{"formula": "Pd₂Al₃", "sg": "#164", "case": "vacancy-nitrogen pair (Vac_{Al}–Nᵢ), vacancy on the 2d Al site, in a hole beside the vacant site", "xc": "r2SCAN + defect scattering theory", "remark": "not checked against measurements; another form may be the real one; only metastable, as the same atoms are lower as a pair; another form has nearly the same energy", "average residual resistivity per at.% over crystal directions, dilute limit [μΩ cm per at.%]": 36.9, "dρ_0,a/dc (c → 0) [μΩ cm per at.%]": 29.6, "out-of-plane (c-axis) residual resistivity per at.%, dilute limit [μΩ cm per at.%]": 51.7}
{"formula": "Ni2Si", "sg": "Pnma", "case": "interstitial O next to a vacancy of Ni, vacancy on the 4c Ni site whose nearest neighbor is Si at 2.32 Å", "xc": "RPBE + defect scattering theory", "remark": "not checked against measurements", "average residual resistivity per at.% over crystal directions, dilute limit [μΩ cm per at.%]": 27.2}
{"formula": "Al₃Lu", "sg": "#221", "case": "vacancy-carbon pair (Vac_{Al}–Cᵢ)", "xc": "LAK + defect scattering theory", "remark": "not checked against measurements", "residual resistivity increase per at.% of defects, dilute limit [μΩ cm per at.%]": 18.9}
{"formula": "TiSi₂", "sg": "#70", "case": "P on Si's site near Si on Ti's site, lattice parameters ordered a < b < c", "xc": "PBEsol + defect scattering theory", "remark": "not checked against measurements; another form has nearly the same energy", "average residual resistivity per at.% over crystal directions, dilute limit [μΩ cm per at.%]": 26.1}
{"formula": "Al₃Hf", "sg": "#139", "case": "vacancy-oxygen pair (Vac_{Hf}–Oᵢ), TiAl3 prototype, Pearson symbol tI8", "xc": "LAK + defect scattering theory", "remark": "not checked against measurements", "average residual resistivity per at.% over crystal directions, dilute limit [μΩ cm per at.%]": 35.5}
{"formula": "ZrSi₂", "sg": "#63", "case": "rearranged defect that replaces one Zr with B", "xc": "LAK + defect scattering theory", "remark": "not checked against measurements; less reliable, as a host atom has left its site", "average residual resistivity per at.% over crystal directions, dilute limit [μΩ cm per at.%]": 37.1}
{"formula": "CuAl", "sg": "#12", "case": "vacancy-hydrogen pair (Vac_{Cu}–Hᵢ), vacant Cu 4i site, closest neighbor Al (2.38 Å), cell angle β = 125°", "xc": "RPBE + defect scattering theory", "remark": "not checked against measurements", "average residual resistivity per at.% over crystal directions, dilute limit [μΩ cm per at.%]": 5.80}
{"formula": "OsAl", "sg": "#221", "case": "rearranged defect that replaces one Al with N", "xc": "PBEsol + defect scattering theory", "remark": "not checked against measurements; may depend on the cell's size; spin-orbit coupling would change it; probably only metastable against splitting into two defects", "residual resistivity increase per at.% of defects, dilute limit [μΩ cm per at.%]": 16.1}
{"formula": "CaSi₂", "sg": "#166", "case": "vacancy-chlorine pair (Vac_{Ca}–Clᵢ)", "xc": "r2SCAN + defect scattering theory", "remark": "not checked against measurements", "average residual resistivity per at.% over crystal directions, dilute limit [μΩ cm per at.%]": 72.3, "dρ_0,a/dc (c → 0) [μΩ cm per at.%]": 49.5, "out-of-plane (c-axis) residual resistivity per at.%, dilute limit [μΩ cm per at.%]": 118}
{"formula": "Al₂La", "sg": "#227", "case": "vacancy-nitrogen pair (Vac_{La}–Nᵢ)", "xc": "PBEsol + defect scattering theory", "remark": "not checked against measurements", "residual resistivity increase per at.% of defects, dilute limit [μΩ cm per at.%]": 51.8}
{"formula": "NiSi", "sg": "Pnma", "case": "added Si atom, having taken the site of one Ni, which it pushed off", "xc": "RPBE + defect scattering theory", "remark": "not checked against measurements; less reliable, as a host atom has left its site", "average residual resistivity per at.% over crystal directions, dilute limit [μΩ cm per at.%]": 28.7}
{"formula": "Ru₂Al₃", "sg": "#139", "case": "Cl on Al's site near Al on Ru's site", "xc": "PBEsol + defect scattering theory", "remark": "not checked against measurements", "average residual resistivity per at.% over crystal directions, dilute limit [μΩ cm per at.%]": 58.2}
{"formula": "Al₃Li", "sg": "#221", "case": "Cl at a vacancy of Al near Al on Li's site", "xc": "r2SCAN + defect scattering theory", "remark": "not checked against measurements", "residual resistivity increase per at.% of defects, dilute limit [μΩ cm per at.%]": 13.8}
{"formula": "Al₈Mo₃", "sg": "#12", "case": "vacancy-oxygen pair (Vac_{Al}–Oᵢ), V_Al(4i) whose nearest Al neighbor lies at 2.68 Å, β = 101°", "xc": "RPBE + defect scattering theory", "remark": "not checked against measurements; only the initial slope, as a whole at.% may add far less; may not be converged with the cell's size", "average residual resistivity per at.% over crystal directions, dilute limit [μΩ cm per at.%]": 2070}
{"formula": "Al3Zr", "sg": "I4/mmm", "case": "interstitial C next to a vacancy of Al, vacancy on the 4e Al site, in a hole beside the vacant site, D023 structure", "xc": "RPBE + defect scattering theory", "remark": "not checked against measurements", "average residual resistivity per at.% over crystal directions, dilute limit [μΩ cm per at.%]": 23.4}
{"formula": "Ta2Si", "sg": "I4/mcm", "case": "added Ta atom, having taken the site of one Si, which it pushed off", "xc": "PBEsol + defect scattering theory", "remark": "not checked against measurements; less reliable, as a host atom has left its site; spin-orbit coupling would change it", "average residual resistivity per at.% over crystal directions, dilute limit [μΩ cm per at.%]": 84.0}
{"formula": "Al₂Ca", "sg": "#227", "case": "vacancy-nitrogen pair (Vac_{Al}–Nᵢ), in a hole beside the vacant site", "xc": "RPBE + defect scattering theory", "remark": "not checked against measurements; another form may be the real one; another form has nearly the same energy", "residual resistivity increase per at.% of defects, dilute limit [μΩ cm per at.%]": 25.7}